Computed values

Calculations on N migration by the interstitial mechanism in Co [Fm-3m] (ferromagnetic, at the highest saddle for diffusion in three dimensions, N next to 4 Co) with RPBE yield a d_min(N-Co) of 1.73 Å, a distance from N to the nearest ideal Co lattice site of 1.46 Å and a N jump distance of 1.53 Å.